| compound | case | method | remark | result |
|---|---|---|---|---|
| hydroxylated w-ZnO(0001) with a bridging OH coverage of 5.6 nm⁻² | Si atom (bonded to 2 N and 2 C, and to O of the surface) of intact adsorbed SiMe2(NMe2)2, adsorption density 0.92 nm⁻² | PBEsol ΔSCF on r²SCAN+rVV10 geometries | its lab check passed, but had no case like this; the slab has an unscreened polarization field; the slab's own field lowers the top's lines by roughly 0.2 eV against the substrate's; a bond of the surface opens | core-level Si 2p3/2 binding energy (from the vacuum level of the adsorbate-free surface, calibrated to one measured line) 104.49 eV |
| bare β-Si₃N₄ (0001) surface | surface Si atom (bonded to 3 N, and to O of the adsorbate; 0.3 Å below the adsorbate-free surface's top heavy atom; Si-N 1.70 to 1.77 Å, Si-adsorbate O 1.69 Å) beside intact adsorbed CoCp(CO)2, adsorption density 0.67 nm⁻² | HSE06 ΔSCF on r²SCAN+rVV10 geometries | its lab check passed, but had no case like this; the surface is metastable, as it has a lower form | core-level Si 2p3/2 binding energy (from the vacuum level of the adsorbate-free surface, calibrated to one measured line) 108.05 eV; core-level Si 2p3/2 binding-energy shift (relative to the substrate's own line) 1.24 eV |
| non-passivated (112̄0) surface of 4H-SiC | surface Si atom (bonded to 3 C, and to O of the adsorbate; level with the adsorbate-free surface's top heavy atom; one of 2 alike) beside reacted acetic acid (split into C2H3O2 (on C and Si) and H (on C)), adsorption density 0.93 nm⁻² | PBEsol ΔSCF on r²SCAN+rVV10 geometries | other products may be lower | core-level Si 2p3/2 binding energy (from the vacuum level of the adsorbate-free surface, calibrated to one measured line) 105.56 eV; core-level Si 2p3/2 binding-energy shift (relative to the substrate's own line) -0.01 eV |
| bare Si0.5Ge0.5(100), with buckled dimers (p(2×2)) | surface Si atom (bonded to 3 Ge, and to O of the adsorbate; 1.6 Å below the adsorbate-free surface's top heavy atom) beside reacted N2O (split into N2 (with no bond to the surface) and O (on Si)), coverage 0.82 per nm² | HSE06 ΔSCF on r²SCAN+rVV10 geometries | one random arrangement of the alloy; other products may be lower | core-level Si 2p3/2 binding energy (from the vacuum level of the adsorbate-free surface, calibrated to one measured line) 104.95 eV; core-level Si 2p3/2 binding-energy shift (relative to the substrate's own line) 0.73 eV |
| H-terminated Si(111) (one H per top-layer Si atom) | surface Si atom (bonded to 3 Si, and to C of the adsorbate; level with the adsorbate-free surface's top heavy atom) beside reacted CH2 (turned into CH3 (with H from the slab, on Si)), adsorption density 0.87 nm⁻² | PBEsol ΔSCF on r²SCAN+rVV10 geometries | other products may be lower | core-level Si 2p3/2 binding energy (from the vacuum level of the adsorbate-free surface, calibrated to one measured line) 104.28 eV; core-level Si 2p3/2 binding-energy shift (relative to the substrate's own line) 0.15 eV |
| bare Mo(110) | Si atom (bonded to 3 O and C) of intact adsorbed SiPh(OMe)3, coverage 0.65 per nm² | PBEsol ΔSCF on r²SCAN+rVV10 geometries | its lab check passed, but had no case like this | core-level Si 2p3/2 binding energy (from the Fermi level, calibrated to one measured line) 102.32 eV |
| adsorbate-free Pt(111) | Si atom (in C3H9Si; bonded to 3 C, and to Pt of the surface) of the adsorbed product of the step SiHMe3 → SiMe3* + H*, adsorption density 0.94 nm⁻² | r²SCAN ΔSCF on r²SCAN+rVV10 geometries | its lab check passed, but had no case like this; the program warned about the relaxation's electronic state; the product may have lower forms | core-level Si 2p3/2 binding energy (from the Fermi level, calibrated to one measured line) 98.99 eV |